First-principles data

Q: What does GGA-PBEsol give for SrIn$_{2}$SnO$_{6}$ (space group R3) (with the lattice vectors of CaIn$_{2}$SnO$_{6}$)?
A: The static dielectric constant is 11.5.

Task: estimate the r²SCAN result for chalcopyrite MgSnP$_{2}$ (+2.4% uniaxial strain parallel to [110]).
Answer: static dielectric constant 10.8

Q: What does GGA-PBEsol give for RbY2TlSe4 (space group P-6m2)?
A: The static dielectric constant is 15.2.

Q: What does r²SCAN give for lithium zinc orthophosphate (LiZnPO$_{4}$) (space group I$\bar{4}$)?
A: The static dielectric constant is 5.5.

Task: estimate the r2SCAN+D3(BJ)-ATM result for Cs$_{2}$PdS$_{2}$ (space group Immm).
Answer: static dielectric constant 9.0

Task: estimate the r²SCAN result for NaY$_{2}$AgSe$_{4}$ (space group P2/m) (P = 2 GPa).
Answer: static dielectric constant 17.1

Q: What does r²SCAN give for LaPtBiO$_{6}$ (space group P312)?
A: The static dielectric constant is 14.9.

Task: estimate the GGA-PBEsol result for tetragonal RbInF2Cl2 (space group No. 123).
Answer: static dielectric constant 8.1

Task: estimate the GGA-PBEsol result for SrBO3 (space group P1) (on the lattice of BaBO3).
Answer: static dielectric constant 10.2

Task: estimate the r²SCAN result for CsScS$_{2}$ (space group C2/c).
Answer: static dielectric constant 7.6

Task: estimate the r²SCAN result for ordered Mg$_{0.6}$Zn$_{0.4}$Te (space group I$\bar{4}$m2) (+2.25% uniaxial strain parallel to [001]).
Answer: static dielectric constant 8.7

Task: estimate the GGA-PBEsol result for InAu$_{2}$AsS$_{4}$ (space group P1) (P = 4 GPa) (remark: doubtful).
Answer: static dielectric constant 21.1

Q: What does GGA-PBEsol give for As4O7 (space group P-1)?
A: The static dielectric constant is 23.8.

Q: What does r²SCAN give for barium hexafluorostannate (BaSnF6) (space group R-3m, #166) (-2% uniaxial strain along [11-20])?
A: The static dielectric constant is 8.3.

Q: What does r2SCAN+D3(BJ)-ATM give for NaLiTiF6 (space group P312)?
A: The static dielectric constant is 9.3.

Q: What does GGA-PBEsol give for ordered K$_{1.5}$Na$_{1.5}$H$_{2}$F (space group Cm)?
A: The static dielectric constant is 15.9.

Q: What does r²SCAN give for KAgTl$_{2}$O$_{2}$ (space group Cm)?
A: The static dielectric constant is 20.2.

Experiment gives unstrained CsNO3 (P31) a static permittivity of 9.4 (in the basal plane, 298 K, at 0.5 MHz).
Q: What does SOGGA give for caesium nitrate (CsNO$_{3}$) (space group Pmmn) (+2% biaxial strain parallel to (100))?
A: The static dielectric constant is 7.0.

Q: What does GGA-PBEsol give for Sc$_{2}$BaSnO$_{6}$ (space group R3)?
A: The static dielectric constant is 17.2.

Task: estimate the r²SCAN result for SbPO5 (space group P4/nmm).
Answer: static dielectric constant 8.8

Task: estimate the r²SCAN result for Al$_{2}$Se$_{5}$ (space group I4/m).
Answer: static dielectric constant 22.9

Q: What does r²SCAN give for ordered CuGa$_{0.5}$Al$_{0.5}$S$_{2}$ (space group I$\bar{4}$2m)?
A: The static dielectric constant is 8.8.

Task: estimate the GGA-PBEsol result for Hf$_{2}$TiGeC$_{4}$ (space group P3m1) (remark: doubtful).
Answer: static dielectric constant 21.3

Q: What does r²SCAN give for NaLa$_{2}$TaS$_{6}$ (space group P2$_{1}$/c)?
A: The static dielectric constant is 31.3.

Task: estimate the GGA-PBEsol result for SrAcGaO$_{4}$ (space group I4mm).
Answer: static dielectric constant 24.4

Experimentally, ZnS (cubic, F-43m) has a static permittivity of 8.32.
Task: estimate the r²SCAN result for 8H-zinc monosulfide.
Answer: static dielectric constant 8.5

Task: estimate the GGA-PBEsol result for SrAs$_{2}$O$_{6}$ (space group C2/m) (with the lattice vectors of SrV$_{2}$O$_{6}$).
Answer: static dielectric constant 15.3

Task: estimate the GGA-PBEsol result for Hf$_{2}$Pt$_{2}$GaSb (space group I$\bar{4}$2d) (remark: doubtful).
Answer: static dielectric constant 20.8

Q: What does r²SCAN give for beta-silver aluminium oxide (applied [001]–[010] shear of +2.4%)?
A: The static dielectric constant is 8.8.

Q: What does GGA-PBEsol give for ordered In$_{0.2}$Al$_{0.8}$P$_{0.6}$As$_{0.4}$ (space group R3m) (P = 4.5 GPa)?
A: The static dielectric constant is 11.1.

Task: estimate the r2SCAN+D3(BJ) result for LaIrH$_{6}$ (space group R$\bar{3}$m) (+1.2% biaxial strain parallel to (11$\bar{2}$0)).
Answer: static dielectric constant 26.5

Task: estimate the r²SCAN result for Sr$_{4}$ZrPb$_{3}$O$_{12}$ (space group P$\bar{1}$) (-1.6% biaxial strain parallel to (010)).
Answer: static dielectric constant 20.3